A Mo atom occupying a Zn lattice site in wurtzite ZnO (charge +2, spin 1, about C3v symmetry, nucleus: Mo with 5 O at 1.91 to 2.19 Å, part of the defect and with the most spin) was studied in PBEsol on HSE06 geometries (remark: transition-metal guests' couplings missed their lab check; the orbital term is left out, and may be large), where its isotropic hyperfine coupling constant a_iso of ⁹⁵Mo equals 60.5 MHz and its anisotropic ⁹⁵Mo hyperfine constant b (A∥ = a + 2b) equals -14.9 MHz. Interstitial Mo in wurtzite GaN (charge +3, spin 3/2, about Cs symmetry, nucleus: Mo with 6 N at 2.04 to 2.45 Å and 5 Ga at 2.44 to 2.69 Å, part of the defect and with the most spin) was studied in DD-PBE0 on HSE06 geometries (remark: transition-metal guests' couplings missed their lab check; the orbital term is left out, and may be large), where its isotropic hyperfine coupling constant a_iso of ⁹⁵Mo equals 69.5 MHz and its anisotropic ⁹⁵Mo hyperfine constant b (A∥ = a + 2b) equals -0.95 MHz.